According to r2SCAN, an H atom (of a hydroxyl; nearest O at 0.986 and 2.78 Å; its O has Zn at 2.03 Å (which has 4 O), In at 2.28 Å (5 O), In at 2.28 Å (5 O)) at an O vacancy holding two H (charge 0; as one H on metal and a hydroxyl; the missing O was bonded to 2 In and 1 Ga; nearest metals Ga at 1.9 Å, In at 2.3 Å, In at 2.5 Å, Zn at 3.2 Å and Zn at 3.8 Å) in amorphous indium gallium zinc oxide with an atomic ratio of In:Ga:Zn = 5:1:6 (remark: such values missed their lab check, which had only other elements; a learned potential made the glass; it may ionize in a larger cell) has a C_Q (e²qQ/h) of ²H of 0.244 MHz and a quadrupolar asymmetry of 0.02.
At the HSE06 on r²SCAN geometries level, an H atom (of a hydroxyl; nearest O at 1.029 and 1.49 Å; its O has Ga at 1.84 Å (which has 4 O), In at 2.13 Å (6 O)) at interstitial H (charge -1; as a hydroxyl; nearest metals Ga at 2.1 Å, Ga at 2.3 Å, In at 2.4 Å, Zn at 2.7 Å and Zn at 3.2 Å) in amorphous indium gallium zinc oxide with an atomic ratio of In:Ga:Zn = 2:3:1 (remark: such values missed their lab check, which had only other elements; a learned potential made the glass; the structure isn't a minimum in HSE06; metals trap two of the electrons, and in HSE06 such forms are almost never as stable as charge +1) shows a C_Q (e²qQ/h) of ²H of 0.132 MHz and a quadrupolar asymmetry of 0.29.
At the LAK on r²SCAN geometries level, an H atom (of a hydroxyl; nearest O at 0.992 and 1.73 Å; its O has In at 2.19 Å (which has 6 O), In at 2.20 Å (4 O)) at interstitial H (charge -1; as a hydroxyl; nearest metals In at 2.7 Å, In at 2.8 Å, In at 2.8 Å, In at 3.0 Å and In at 3.0 Å) in amorphous indium gallium zinc oxide with an atomic ratio of In:Ga:Zn = 10:1:1 (remark: such values missed their lab check, which had only other elements; a learned potential made the glass; metals trap two of the electrons, and in HSE06 such forms are almost never as stable as charge +1; includes a lasting rearrangement of the glass) shows a C_Q (e²qQ/h) of ²H of 0.212 MHz and a quadrupolar asymmetry of 0.06.
According to HSE06 on r²SCAN geometries, an H atom (neighbours Ga at 1.59 Å (which has 3 O), Zn at 2.17 Å (3 O); nearest O at 2.80 and 2.81 Å) at an O vacancy holding one H (charge +1; as H on metal; the missing O was bonded to 1 Ga and 3 Zn; nearest metals Ga at 1.9 Å, Zn at 2.1 Å, Zn at 2.7 Å, Ga at 2.8 Å and Zn at 3.1 Å) in amorphous Ga-Zn oxide (Ga:Zn = 1:1) (remark: such values missed their lab check, which had only other elements; a learned potential made the glass) has a C_Q (e²qQ/h) of ²H of 0.068 MHz and a quadrupolar asymmetry of 0.14.
At the LAK on r²SCAN geometries level, an H atom (neighbours In at 1.77 Å (which has 5 O); nearest O at 2.47 and 2.50 Å) at an O vacancy with one H 2.6 Å away (charge -1; as H on metal; the missing O was bonded to 3 In; the metals nearest to the vacant site are In at 1.7 Å, In at 1.8 Å, In at 2.3 Å, In at 3.1 Å and Ga at 3.4 Å) in amorphous indium gallium zinc oxide with an atomic ratio of In:Ga:Zn = 2:1:1 (remark: such values missed their lab check, which had only other elements; a learned potential made the glass; it may ionize in a larger cell; metals trap two of the electrons, and in HSE06 such forms are almost never as stable as charge +1) shows a C_Q (e²qQ/h) of ²H of 0.052 MHz and a quadrupolar asymmetry of 0.16.
According to LAK on r²SCAN geometries, an H atom (of a hydroxyl; nearest O at 0.988 and 1.70 Å; its O has Ga at 1.90 Å (which has 3 O), Zn at 1.95 Å (4 O)) at interstitial H (charge -1; as a hydroxyl; nearest metals Ga at 2.3 Å, Zn at 2.5 Å, Ga at 2.7 Å, Zn at 2.8 Å and Ga at 2.9 Å) in amorphous gallium zinc oxide with an atomic Ga:Zn ratio of 2:1 (remark: such values missed their lab check, which had only other elements; a learned potential made the glass; metals trap two of the electrons) has a C_Q (e²qQ/h) of ²H of 0.217 MHz and a quadrupolar asymmetry of 0.09.
According to HSE06 on r²SCAN geometries, an H atom (of a hydroxyl; nearest O at 0.997 and 1.68 Å; its O has Ga at 2.08 Å (which has 6 O), Zn at 2.08 Å (3 O), Ga at 2.18 Å (5 O)) at interstitial H (charge -1; as a hydroxyl; nearest metals Zn at 2.2 Å, Ga at 2.6 Å, Ga at 2.7 Å, Ga at 2.8 Å and Ga at 2.9 Å) in amorphous gallium zinc oxide with an atomic Ga:Zn ratio of 5:1 (remark: such values missed their lab check, which had only other elements; a learned potential made the glass; metals trap two of the electrons; includes a lasting rearrangement of the glass) has a C_Q (e²qQ/h) of ²H of 0.201 MHz and a quadrupolar asymmetry of 0.06.
At the HSE06 on r²SCAN geometries level, an H atom (neighbours Zn at 1.81 Å (which has 3 O), Zn at 1.83 Å (3 O), Zn at 1.86 Å (3 O); nearest O at 2.71 and 2.74 Å) at an O vacancy holding one H (charge +1; as H on metal; the missing O was bonded to 4 Zn; nearest metals Zn at 1.9 Å, Zn at 1.9 Å, Zn at 2.0 Å, Zn at 2.5 Å and Zn at 3.5 Å) in amorphous indium zinc oxide with an atomic In:Zn ratio of 1:2 (remark: such values missed their lab check, which had only other elements; a learned potential made the glass) shows a C_Q (e²qQ/h) of ²H of -0.033 MHz and a quadrupolar asymmetry of 0.56.
At the HSE06 on r²SCAN geometries level, an H atom (of a hydroxyl; nearest O at 0.988 and 1.83 Å; its O has In at 2.12 Å (which has 5 O), In at 2.19 Å (6 O)) at interstitial H (charge +1; as a hydroxyl; nearest metals In at 2.5 Å, In at 2.6 Å, In at 2.7 Å, In at 2.8 Å and In at 3.0 Å) in amorphous In2O3 (remark: such values missed their lab check, which had only other elements; a learned potential made the glass) shows a C_Q (e²qQ/h) of ²H of 0.225 MHz and a quadrupolar asymmetry of 0.04.
At the LAK on r²SCAN geometries level, an H atom (neighbours Zn at 1.57 Å (which has 3 O), Zn at 1.70 Å (3 O); nearest O at 2.44 and 2.47 Å) at an O vacancy with one H 2.2 Å away (charge -1; as H on metal; the missing O was bonded to 4 Zn; the metals nearest to the vacant site are Zn at 1.6 Å, Zn at 1.6 Å, Zn at 1.9 Å, Zn at 2.3 Å and Zn at 3.4 Å) in amorphous In-Zn oxide (In:Zn = 1:5) (remark: such values missed their lab check, which had only other elements; a learned potential made the glass; it may ionize in a larger cell; metals trap two of the electrons, and in HSE06 such forms are almost never as stable as charge +1) shows a C_Q (e²qQ/h) of ²H of 0.066 MHz and a quadrupolar asymmetry of 0.48.
According to HSE06 on r²SCAN geometries, an H atom (neighbours Zn at 1.74 Å (which has 3 O), In at 2.17 Å (4 O), In at 2.36 Å (5 O); nearest O at 2.69 and 2.69 Å) at interstitial H (charge -1; as H on metal; nearest metals Zn at 1.7 Å, In at 2.2 Å, In at 2.4 Å, Zn at 3.1 Å and In at 3.1 Å) in amorphous indium zinc oxide with an atomic In:Zn ratio of 5:1 (remark: such values missed their lab check, which had only other elements; a learned potential made the glass; usually not the lowest form at this charge; includes a lasting rearrangement of the glass) has a C_Q (e²qQ/h) of ²H of 0.030 MHz and a quadrupolar asymmetry of 0.50.
According to HSE06 on r²SCAN geometries, an H atom (of a hydroxyl; nearest O at 0.974 and 2.08 Å; its O has Ga at 1.94 Å (which has 5 O), Ga at 2.02 Å (5 O)) at interstitial H (charge +1; as a hydroxyl; nearest metals Ga at 2.4 Å, Ga at 2.5 Å, Ga at 2.9 Å, In at 3.0 Å and Ga at 3.1 Å) in amorphous In-Ga oxide (In:Ga = 1:5) (remark: such values missed their lab check, which had only other elements; a learned potential made the glass; includes a lasting rearrangement of the glass) has a C_Q (e²qQ/h) of ²H of 0.274 MHz and a quadrupolar asymmetry of 0.06.
According to HSE06 on r²SCAN geometries, an H atom (neighbours Ga at 1.63 Å (which has 4 O), In at 1.96 Å (5 O); nearest O at 2.53 and 2.58 Å) at an O vacancy holding one H (charge +1; as H on metal; the missing O was bonded to 1 In, 2 Ga and 1 Zn; nearest metals Ga at 1.8 Å, In at 2.0 Å, Ga at 2.6 Å, Zn at 3.1 Å and Ga at 3.2 Å) in amorphous indium gallium zinc oxide with an atomic ratio of In:Ga:Zn = 3:2:1 (remark: such values missed their lab check, which had only other elements; a learned potential made the glass) has a C_Q (e²qQ/h) of ²H of 0.070 MHz and a quadrupolar asymmetry of 0.28.
According to LAK on r²SCAN geometries, an H atom (neighbours Ga at 1.56 Å (which has 3 O); nearest O at 2.79 and 2.82 Å) at an O vacancy holding one H (charge +1; as H on metal; the missing O was bonded to 3 Ga; nearest metals Ga at 1.9 Å, Ga at 2.2 Å, Ga at 2.2 Å, Ga at 3.2 Å and Ga at 3.4 Å) in amorphous Ga2O3 (remark: such values missed their lab check, which had only other elements; a learned potential made the glass) has a C_Q (e²qQ/h) of ²H of 0.082 MHz and a quadrupolar asymmetry of 0.10.
At the HSE06 on r²SCAN geometries level, an H atom (neighbours In at 1.78 Å (which has 5 O), In at 2.03 Å (4 O); nearest O at 2.54 and 2.55 Å) at an O vacancy with one H 3.6 Å away (charge -1; as H on metal; the missing O was bonded to 2 In and 1 Zn; the metals nearest to the vacant site are Zn at 1.4 Å, Ga at 1.5 Å, In at 2.4 Å, Zn at 2.9 Å and Zn at 3.5 Å) in amorphous InGaZnO₄ generated with a cooling rate of 3 K/ps (remark: such values missed their lab check, which had only other elements; a learned potential made the glass; metals trap two of the electrons, and in HSE06 such forms are almost never as stable as charge +1) shows a C_Q (e²qQ/h) of ²H of 0.053 MHz and a quadrupolar asymmetry of 0.48.
At the r2SCAN level, an H atom (of a hydroxyl; nearest O at 1.015 and 1.53 Å; its O has Zn at 2.04 Å (which has 4 O), Zn at 2.14 Å (5 O), In at 2.21 Å (6 O)) at interstitial H (charge -1; as a hydroxyl; nearest metals Zn at 2.3 Å, Zn at 2.5 Å, Zn at 2.7 Å, In at 2.7 Å and In at 2.7 Å) in amorphous indium zinc oxide with an atomic In:Zn ratio of 1:3 (remark: such values missed their lab check, which had only other elements; a learned potential made the glass; it may ionize in a larger cell; metals trap two of the electrons, and in HSE06 such forms are almost never as stable as charge +1) shows a C_Q (e²qQ/h) of ²H of 0.161 MHz and a quadrupolar asymmetry of 0.04.